First-principles data

We ran HSE06+BSE on rock-salt gallium mononitride (Fm-3m) and found that its refractive index at 589 nm including excitonic effects is 2.827. In the lab, GaN (P63mc) shows a refractive index of 2.6 (at 400 nm). When Mn1 Ni1 Y1 Zn1 (R3m) is calculated with DFT (PBEsol) (remark: without LO-TO splitting), the highest Γ-point phonon frequency is 278 cm^-1. When PbSnSe2 (P4/mmm) (-1.6% biaxial strain in the (001) plane) is calculated with DFT-LDA, the V/N is 25.8 Å3/atom. We ran hybrid DFT (HSE06) on Bi3 Cs3 S1 Se3 Te2 (Cm) and found that its ρ is 5.954 g/cm3, its average distance from each atom to its closest neighbor is 3.059 angstrom, its cell length a is 7.643 angstrom, its b is 13.30 angstrom, its c-axis length is 8.907 angstrom and its β angle of the conventional unit cell is 107.2 °.